Computed values

When CHC adlayer on the Hf/N-terminated HfN(100) surface (lateral cell area: 1.03 nm²) is calculated with rev-vdW-DF2 (remark: not checked against measurements; the program warned about an electronic state), the adlayer formation energy per adsorbate at 1.0/nm², with gaseous CH<sub>4</sub> and H<sub>2</sub> as reference states is 3.11 eV and the adlayer formation energy per adsorbate at 7.8/nm², with gaseous CH<sub>4</sub> and H<sub>2</sub> as reference states is 3.35 eV.
When surface-bound F atom on Al-terminated RuAl(100) is calculated with r2SCAN+rVV10//rev-vdW-DF2 (remark: the same calculation in rev-vdW-DF2 missed its lab check on binding energies), the harmonic Gibbs free energy of adsorption at 10 Pa and 200 °C is -4.72 eV, the harmonic Gibbs free energy of adsorption at 10 Pa and 300 °C is -4.52 eV and the harmonic Gibbs free energy of adsorption at 10 Pa and 400 °C is -4.32 eV.